Computed values

* orthorhombic Si2CN4 (silicon carbodiimide nitride) (space group Aea2), Ni replacing Si: DFT-HSE06 (remark: this method missed its lab check on levels) zero-phonon line for electron capture in charge state -1 3.25 eV, lattice relaxation energy for electron capture by the -1 charge state 0.87 eV, ⟨ħω⟩ (e⁻ capture, initial q = -1) 113 meV, classical nonradiative multiphonon (NMP) barrier for electron capture in charge state -1 1.63 eV, emission peak energy for radiative electron capture in charge state -1 2.38 eV, spectral width of the emission at room temperature (e⁻ capture, initial q = -1) 0.75 eV
* P63mc phase of InN incorporating 2.0×10²¹ Si atoms per cm³ in place of 6.25% of its In atoms, r2SCAN cell size and shape kept as before doping, periodically spaced neutral dopants, local point group 3m: DFT-r2SCAN (remark: not checked against measurements) mean Si nearest-neighbour bond length 1.825 angstrom, shortest bond length around Si 1.802 angstrom, maximum nearest-neighbour distance of Si 1.833 angstrom, off-site displacement of the silicon atom 0.03 angstrom, mean NN distance dNN of the replaced atom (undoped host) 2.163 angstrom
* regular As-As bond with an added O atom near the Al2O3/As-terminated In0.5Ga0.5As(001) interface, 1.2 Å beneath the top (001) surface of In0.5Ga0.5As, As-terminated, in contact with Al2O3, interface 1: TASK (remark: one site in one model; one charge is only metastable; the passivant doesn't stay bonded at the defect; a nearby site is lower; a lower state of another sort isn't counted; includes a wider rearrangement of the stack; the same calculation in HSE06 missed its lab check) Et − Ev (0/-1), In0.5Ga0.5As 0.89 eV
* 5-fold site of α-AlF3(01-12), ligand transfer F* + HBr → Br* + HF, which hands Br to a top Al atom (originally bonded to 5 F), 1.92 nm² slab cell: r2SCAN+rVV10 (remark: not checked against measurements) E_ads before reaction (negative = bound) -1.02 eV
* bare Rh(111), ordered monolayer of the phosphonic acid C7H9O3P (R-PO(OH)2 → RPO3H* + ½ H2, R = benzyl), 4.6 molecules per nm², 2 per cell: r2SCAN+rVV10 on rev-vdW-DF2 geometries (remark: this kind of calculation missed its lab check; such changes were mostly too negative) ΔWF upon coating -1.77 eV
* isolated Bi(ads) at step B (triangular microfacet) of Ti(0001): DFT-PBEsol (remark: the same calculation in r2SCAN+rVV10 missed its lab check on barriers) activation energy for adatom hopping along the foot of the step 0.088 eV
* amorphous In-Ga-Zn oxide (In:Ga:Zn = 2:1:2), Ga atom (bonded to 4 O; to 5 O without the defect; 2.86 Å from the defect) at interstitial H (charge +1; as a hydroxyl; nearest metals Zn at 2.3 Å, Ga at 2.5 Å, Zn at 2.5 Å, In at 2.7 Å and Ga at 2.9 Å): LAK on r2SCAN geometries (remark: such values missed their lab check; a learned potential made the glass; the sign means little, as η is near 1) quadrupole interaction constant C_Q of the ⁷¹Ga nucleus 15.0 MHz
* a-ZrO2/a-Al2O3 stack, O atom (bonded to 3 Zr at 2.01 to 2.17 Å; 2.4 Å from the defect's centre; 1.5 Å into the amorphous ZrO2 from the interface) at an O vacancy (charge -1; spin moment 1 μB; 0.1 Å into the amorphous Al2O3 from the interface) in a stack: PBEsol ΔSCF on HSE06 geometries (remark: atoms' shifts narrowly missed their lab check; one small model of the interface; the mean of any spin-split line) change in the same atom's O 1s binding energy on introducing the defect 0.03 eV
* hexagonal lanthana, Sb replacing La, charge -1, spin 1/2, about Cs symmetry, nucleus: La with 7 O at 2.34 to 2.77 Å, 4.03 Å from the atom with the most spin, mean of 2 alike: DD-PBE0 on HSE06 geometries (remark: this charge is never the stable one; the isotropic part lacks core polarization) ¹³⁹La isotropic hyperfine coupling constant 21.8 MHz, b(¹³⁹La) (A∥ = a_iso + 2b) 3.02 MHz
* zircon (ZrSiO4), P replacing Si complexed with N replacing O, charge +1, spin 1/2, about Cs symmetry, nucleus: N with 1 P at 1.63 Å and 2 Zr at 2.26 to 2.33 Å, part of the defect and with the most spin: DFT-HSE06 PAW-sphere p spin population of the atom 0.533 electrons
* cubic BAs (boron arsenide) (space group F-43m), substitutional Cd on the B site at the As-core 30° Shockley partial, Burgers vector 1/6⟨112⟩, line along ⟨110⟩, glide plane (111), core structure: glide set, with its core atoms paired along the line, one defect per 13.5 Å of line: HSE06 on r2SCAN geometries (remark: the same calculation in r2SCAN missed its lab check in Si; includes the potential of a charged line, which depends on the cell) defect–dislocation interaction energy, attraction counted as positive, Fermi energy 0.12 eV above the valence band edge 1.67 eV, defect–dislocation interaction energy, attraction counted as positive, Fermi energy 1.16 eV above the valence band edge 1.64 eV
* reaction of the OH⁻ anion with Zr(OH)F2–OZr(OH)3 (model compound for ZrO2) that cleaves the Zr–O linkage in water, reactants plus 3 explicit H2O, etchant conc. 1 M, hydrolysis route: LC-ωPBE-D3(BJ)/SMD//B3LYP-D4 (remark: this method missed its lab check; the metal has fewer neighbors than in many solids, so may react far more easily than its film; the metal may hold too few waters; ωB97M-V's barriers on metals are below measured ones; forms with a further bridge, which can be much lower, were left out) activation free energy at 25 °C (largest rise from the reactants or any earlier minimum) 61.8 kJ mol⁻¹, log10 of the Eyring rate constant per bond (s⁻¹) at 25 °C and 1 M etchant 2.0
* In2O3 in the amorphous state, O atom (neighbours In at 2.01 Å (which has 5 O), In at 2.08 Å (5 O), In at 2.09 Å (5 O); 2.44 Å from the defect) at an O vacancy (charge +2; the missing O was bonded to 3 In; nearest metals In at 2.1 Å, In at 2.2 Å, In at 2.4 Å, In at 2.8 Å and In at 3.3 Å), 1 eV smearing, energy calibration from the experimental ZnO peak position: r2SCAN with half a core hole (remark: not checked against measurements; a learned potential made the glass) peak absorption cross section at the oxygen K edge (1st peak out of 5) 0.77 Mb, O K-edge absorption cross section at the 2nd of 5 peaks 0.85 Mb, σ_peak (O K-edge XAS, peak 3 of 5) 0.75 Mb, O K-edge NEXAFS peak height (absolute cross section, 4th of 5 peaks) 0.78 Mb, O K-edge NEXAFS peak height (absolute cross section, 5th of 5 peaks) 0.39 Mb
* a-InZnO (In:Zn = 5:1), H atom (of a hydroxyl; nearest O at 1.048 and 1.36 Å; its O has Zn at 1.97 Å (which has 3 O), In at 2.13 Å (6 O), In at 2.36 Å (6 O)) at interstitial H (charge -1; as a hydroxyl; nearest metals Zn at 2.4 Å, In at 2.6 Å, In at 2.6 Å, In at 2.7 Å and In at 2.9 Å): DFT-r2SCAN (remark: such values missed their lab check, which had only other elements; a learned potential made the glass; metals trap two of the electrons, and in HSE06 such forms are almost never as stable as charge +1; includes a lasting rearrangement of the glass) C_Q(²H) 0.104 MHz, asymmetry parameter of the nuclear quadrupole interaction 0.14
* wurtzite gallium nitride, N vacancy defect complexed with Be replacing Ga, net magnetization 0 μB (q = +2), 1 μB (q = +1): DFT-HSE06 (remark: one charge is never the lowest (negative U)) total mass-weighted distortion ΔQ (+2/+1) 4.12 amu^½ Å, ΔR_max between charge states +2 and +1 0.28 angstrom
* rutile germania, Rh replacing Ge, charge 0, spin 1/2, about D2h symmetry: DD-PBE0 on HSE06 geometries total spin-up minus spin-down population of the Ge atoms -0.01 electrons, total spin-up minus spin-down population of the O atoms 0.31 electrons, total spin-up minus spin-down population of the Rh atoms 0.69 electrons